Simulation summary

MgAu2O4 (I41/amd), (001) surface by r2SCAN+U+rVV10 => ionization energy 6.40 eV
HfNi2Sb (#194) by r2SCAN => net spin moment 0.00 μB per atom
NiSb2Sm (#129) by r2SCAN+rVV10 => proportion of the equilibrium crystal habit covered by {001} faces 4.6 %
Ca3LiSn3 (#12) by r2SCAN+rVV10 => heat of formation -0.72 eV/atom
Rb2TaNiSe4 (Fddd) by r2SCANh => theoretical lowest direct bandgap 1.97 eV, theoretical band gap with SOC 1.96 eV, density 4.80 g/cc, E_compound − E_competing phases -14 meV/atom
O7Sb2Sr2 (#74) by r2SCAN => ion-clamped dielectric constant (r²SCAN) 3.69
BTb (#166) by r2SCAN+rVV10 => heat of formation -0.45 eV/atom
Cu2GaPd (#123), (111) surface plane by the study of adsorption in BEEF-vdW (on RPBE's structures) => standard deviation of the carbon adsorption energy over the BEEF-vdW ensemble 0.38 eV, BEEF-vdW ensemble spread in ΔE_ads(CH3) 0.13 eV, σ_BEEF-vdW(ΔE_ads(C) − ΔE_ads(CH3)) 0.38 eV
Ga5MnV (#65), (110) surface plane by r2SCAN => surface formation energy 1.12 J/m2
Ca3PdCu (R3) by r2SCAN => average volume per atom 26.4 Å³/atom
LiNbO3-type LiO3Ta by DD-r2SCANH with spin-orbit coupling => DD-r²SCANH direct–fundamental gap difference E_g,dir − E_g 0.02 eV
ZnZr8N4 (I4/m), interstitial Ga by r2SCAN (remark: with one Zn atom pushed out of its site) => change in cell volume induced by one extra gallium atom 17.6 Å^3
La5Ir2 (C2/c) by r2SCAN => heat of formation -0.61 eV/atom
CoO6Sr4 (#167) by r2SCAN+rVV10 => density 5.47 g/cc, cohesive energy per atom 5.28 eV/atom
Ho2O2Se (#164), (01-11) surface plane by band alignment (HSE06, as a correction to r2SCAN+rVV10) (remark: 4f levels left out) => lowest carrier injection barrier from CdTe calculated with the HSE06 hybrid functional -0.33 eV, VBO for holes coming from CdTe (HSE06, most stable face) -0.33 eV, E_CBM − E_CBM(CdTe) for the most stable facet in HSE06 1.93 eV
EuO4Pd3 (#223) by r2SCAN => theoretical band gap E_g 0.00 eV
Ba5Ga6O14 (#36) by DD-RSH-CAM with spin-orbit coupling => theoretical excess of the smallest direct bandgap over the fundamental bandgap at the DD-RSH-CAM level 0.10 eV
Fe3Pd (Fm-3m), interstitial O by r2SCAN (remark: with a doubt in its output) => binding energy for single-O insertion 0.91 eV
Ge2IrY (#71), (001) surface plane by r2SCAN => surface formation energy 1.32 J/m2
KMo2O8Sb (#2) by r2SCAN => modulus of elasticity in shear 19 GPa, E 47 GPa
O10Ru3Sr2 (#2) by r2SCAN => site magnetic moment (max.) 1.45 μ_B, net magnetization 0.00 T
BeTa54 (#123), spin-paired calculation by r2SCAN => average volume per atom 17.9 Å³/atom
Au3Cr (#221), (111) surface plane by r2SCAN => E_ads(H) from r2SCAN -0.03 eV, E_ads(N) from r2SCAN 1.15 eV, hydrogen adsorption energy minus nitrogen adsorption energy with the r2SCAN meta-GGA functional -1.18 eV
Li2NiSn3O8 (R-3m) by r2SCAN => density 5.59 g/cc, E_compound − E_competing phases 10 meV/atom, cohesive energy per atom 4.69 eV/atom